Simulation summary

V2Cl2FBr3, freestanding sheet by rVV10 (remark: doubtful: it includes the strain energy of another functional's geometry) -> mixing enthalpy ΔH_mix with respect to V2Cl3Br3 and V2F3Br3 in the same 2D structure -13.38 meV per atom